Simulation summary

[transition-state theory on PBE0-D3(BJ) on r2SCAN+rVV10 geometries] amorphous-phase SiO₂, one Kr atom (remark: not checked against measurements; a learned potential made the glass; may hold only below about 10^5 Pa; uncertain by an order of magnitude or more): lg P at 25 °C (permeability P in mol/(m·s·Pa), dilute permeant, median over 5 cells) = -42.1
[transition-state theory on r2SCAN on r2SCAN+rVV10 geometries] porous low-k organosilicate glass (SiCOH) with two methyl groups per three Si atoms (simulated as Si₂₇C₁₈O₄₅H₅₄), one HCl molecule (remark: not checked against measurements; the glass is a bond-switching model; may hold only below about 10^5 Pa; uncertain by an order of magnitude or more; a real film may be far more permeable; in some cells a lower path may be missing, or the top is approximate, as no saddle converged, or the gas only turns or shifts at the saddle): lg P at 25 °C (permeability P in mol/(m·s·Pa), dilute permeant, median over 5 cells) = -12.8
[transition-state theory on PBE0-D3(BJ) on r2SCAN+rVV10 geometries] amorphous-phase Al₂SiO₅, one triplet O2 molecule (remark: not checked against measurements; a learned potential made the glass; the search can miss sites where the gas takes an electron or reacts; uncertain by an order of magnitude or more; a real film may be far more permeable): lg P at 25 °C (permeability P in mol/(m·s·Pa), dilute permeant, median over 5 cells) = -60.5, lg P at 200 °C (permeability P in mol/(m·s·Pa), dilute permeant, median over 5 cells) = -43.9, lg P at 400 °C (permeability P in mol/(m·s·Pa), dilute permeant, median over 5 cells) = -35.5, lg P at 900 °C (permeability P in mol/(m·s·Pa), dilute permeant, median over 5 cells) = -26.8
[transition-state theory on r2SCAN+rVV10] H-containing amorphous SiOCN (11 at.% H, simulated as Si₄₀O₄₀N₁₈C₁₀H₁₄), one NO molecule, at one cell's bottleneck, in a ring of 9 Si, 2 C, 4 N and 3 O atoms, centred 1.96 Å from the nearest atom of the undisturbed glass, closest contact N to H 2.33 Å (remark: not checked against measurements; the glass is a bond-switching model; the search can miss sites where the gas takes an electron or reacts; uncertain by an order of magnitude or more; a real film may be far more permeable): log₁₀ gas permeability in mol·m/(m²·s·Pa), that cell, dilute limit, 200 °C = -23.9, log₁₀ gas permeability in mol·m/(m²·s·Pa), that cell, dilute limit, 400 °C = -21.4